First-principles data

α-cristobalite SiO₂(101) with 4.9 Q³ silanols/nm², surface O atom (bonded to Si, and to Sb of the adsorbate; 0.3 Å below the adsorbate-free surface's top heavy atom) beside the adsorbed product of the step O-SbCl2* + H → O-SbCl* + HCl (earlier: SbCl3 binds at O-H and loses Cl as HCl), surface coverage 0.61 nm⁻² / r2SCAN+rVV10 (remark: the product may have lower forms) / bond length O-Si: 1.60 Å / bond length O-Sb (to the adsorbate): 1.94 Å
zinc-blende SiGe [F-43m], interstitial O next to interstitial O, an ordered alloy, charge 0, Cs symmetry / RPBE at r2SCAN's lattice / bond length O-Si (the shortest at the defect, 64-site cell, one k-point): 1.635 Å / bond length O-Si (the 2nd shortest at the defect, 64-site cell, one k-point): 1.639 Å